Computed values

Task: estimate the optB88-vdW//rev-vdW-DF2 result for the surface reaction HCOOH* → HCO* + OH* on the (0001) facet of Ru precovered with 1.9 1,3-CHD nm⁻² (1.59 nm² cell, chd: 1,3-cyclohexadiene) (remark: the same calculation in rev-vdW-DF2 missed its lab check on clean surfaces' barriers; any barrier to entering the layer is left out).
Answer: energy of the transition state relative to the gas-phase reactant -0.63 eV